Q: What does PET-OMat-S (machine-learned potential) give for CuNa₃O₂ [Ibam] (-0.8% biaxial strain parallel to (001))?
A: The E(ε) − E(0) is 0.647 meV per atom and the average in-plane stress (σ_xx + σ_yy)/2 (tensile > 0) is -0.934 GPa.

Task: estimate the EAM (force field) result for FeNi₂Pt [Pmm2] (+1.5% strain applied along the [100] axis).
Answer: E(ε) − E(0) 0.659 meV per atom and stress along the uniaxial loading direction (positive for tension) 1.251 GPa

Task: estimate the MACE-MPA-0 (machine-learned potential) result for BiNaO₂ [C2/c] (+1.5% axial strain along [001] at fixed cross-section).
Answer: E(ε) − E(0) 1.362 meV per atom and stress along the uniaxial loading direction (positive for tension) 1.803 GPa

Task: estimate the PET-OMAD-S (machine-learned potential) result for MoNbS₃ [P2₁/m] (+0.75% [001]/[010] shear strain).
Answer: E(ε) − E(0) 0.121 meV per atom and σ_shear 0.343 GPa

Task: estimate the rigid-ion Morse (force field) result for Mg₃O₈Si₂Zn [R-3m] (+2.4% biaxial (0001) strain at constant perpendicular cell length).
Answer: E(ε) − E(0) 14.21 meV per atom and average in-plane stress (σ_xx + σ_yy)/2 (tensile > 0) 9.270 GPa

Q: What does PET-OMat-S (machine-learned potential) give for 2H-CuScO2 [P63/mmc] (-1% biaxial strain in the (0001) plane)?
A: The E(ε) − E(0) is 1.848 meV per atom and the average in-plane stress (σ_xx + σ_yy)/2 (tensile > 0) is -2.287 GPa.

Q: What does PET-OMat-S (machine-learned potential) give for Ni₂Si₄TiZr [Pm] (+3% biaxial strain parallel to (010))?
A: The E(ε) − E(0) is 15.30 meV per atom and the average in-plane stress (σ_xx + σ_yy)/2 (tensile > 0) is 5.539 GPa.

Task: estimate the PBE+D3(BJ) result for GaIn₄P₂Sb₃ [R3m] (+1.6% strain applied along the [0001] axis).
Answer: E(ε) − E(0) 1.942 meV per atom and stress along the uniaxial loading direction (positive for tension) 1.305 GPa

Task: estimate the DFT (LDA) result for CuAu-type GaInP₂ (+0.8% biaxial strain parallel to (001)).
Answer: E(ε) − E(0) 0.972 meV per atom and average in-plane stress (σ_xx + σ_yy)/2 (tensile > 0) 0.896 GPa

Task: estimate the GFN1-xTB (tight binding) result for Ga2AlPAs2 [Pm] (+2% biaxial strain in the (001) plane).
Answer: E(ε) − E(0) 6.986 meV per atom and average in-plane stress (σ_xx + σ_yy)/2 (tensile > 0) 2.421 GPa

Task: estimate the PET-OMAD-S (machine-learned potential) result for Al₂Co₂Ti [I4mm] (+2% axial strain along [100] at fixed cross-section).
Answer: E(ε) − E(0) 3.905 meV per atom and stress along the uniaxial loading direction (positive for tension) 4.866 GPa

Q: What does DFT-PBE give for Ag₅F₁₃Ti₂ [C2/m] (+0.5% biaxial strain parallel to (001))?
A: The E(ε) − E(0) is 0.147 meV per atom and the average in-plane stress (σ_xx + σ_yy)/2 (tensile > 0) is 0.349 GPa.

Q: What does PBE+D3(BJ) give for AgAu₂In₂ [P3m1] (+3% biaxial strain parallel to (0001))?
A: The E(ε) − E(0) is 9.276 meV per atom and the average in-plane stress (σ_xx + σ_yy)/2 (tensile > 0) is 1.817 GPa.

Q: What does MACE-MPA-0 (machine-learned potential) give for CuGa₄Ru [Pmmm] (-0.75% biaxial strain parallel to (001))?
A: The E(ε) − E(0) is 0.849 meV per atom and the average in-plane stress (σ_xx + σ_yy)/2 (tensile > 0) is -1.137 GPa.

Task: estimate the PET-OMat-S (machine-learned potential) result for CGeSi₂ [P3m1] (-3.6% axial strain along [0001] at fixed cross-section).
Answer: E(ε) − E(0) 17.98 meV per atom and stress along the uniaxial loading direction (positive for tension) -10.72 GPa

Q: What does DFT-PBE give for Ga3AlSb4 [R3m] (+3.38% shear strain between [0001] and [1-100])?
A: The E(ε) − E(0) is 2.774 meV per atom and the σ_shear is 0.878 GPa.

Q: What does GFN1-xTB (tight binding) give for Ge₂SiSn [P3m1] (-1.5% strain applied along the [11-20] axis)?
A: The E(ε) − E(0) is 1.218 meV per atom and the stress along the uniaxial loading direction (positive for tension) is -1.010 GPa.

Q: What does DFT-PBE give for wurtzite CdS (+1.5% biaxial (0001) strain at constant perpendicular cell length)?
A: The E(ε) − E(0) is 4.331 meV per atom and the average in-plane stress (σ_xx + σ_yy)/2 (tensile > 0) is 1.718 GPa.

Q: What does rigid-ion Morse (force field) give for GeO₈Si₃ [P2/m] (-2.4% strain applied along the [100] axis)?
A: The E(ε) − E(0) is 5.817 meV per atom and the stress along the uniaxial loading direction (positive for tension) is -9.112 GPa.

Task: estimate the DFT (LDA) result for K2SiF6 [Fm-3m] (+1% biaxial strain in the (111) plane).
Answer: E(ε) − E(0) 0.086 meV per atom and average in-plane stress (σ_xx + σ_yy)/2 (tensile > 0) 0.526 GPa

Q: What does PET-MAD-S 1.6 (machine-learned potential) give for O₅Ta₂ [Pmm2] (+1% biaxial strain parallel to (001))?
A: The E(ε) − E(0) is 2.643 meV per atom and the average in-plane stress (σ_xx + σ_yy)/2 (tensile > 0) is 3.503 GPa.

Task: estimate the PET-MAD-S 1.6 (machine-learned potential) result for MoN₂W [P3m1] (+1.5% biaxial strain parallel to (0001)).
Answer: E(ε) − E(0) 7.691 meV per atom and average in-plane stress (σ_xx + σ_yy)/2 (tensile > 0) 7.873 GPa

Q: What does DFT-PBEsol give for a freestanding sheet of ReS₄V (isotropic in-plane strain of -2%)?
A: The E(ε) − E(0) is 12.80 meV per atom and the average in-plane stress (tensile positive) is -3.649 N/m.

Task: estimate the DFT-PBE result for Cd₂Mg₂SSeTe₂ [Pmm2] (-1% biaxial strain parallel to (001)).
Answer: E(ε) − E(0) 0.893 meV per atom and average in-plane stress (σ_xx + σ_yy)/2 (tensile > 0) -0.431 GPa